Computed values

Formula	Symmetry	System	Method	Result
Fe11 O17 Rb1	R3m	-	PBE+U	highest spin moment of any atom 4.290 μB
ordered Mg0.5Zn0.5O	R-3m	(0001) in-plane biaxial strain of -2.4%, no out-of-plane cell relaxation	GGA-PBE	avg. NN distance r_NN 2.099 Å; shortest O–X distance (X in the first shell) 2.085 Å; longest center-to-vertex distance in the O coordination polyhedron 2.140 Å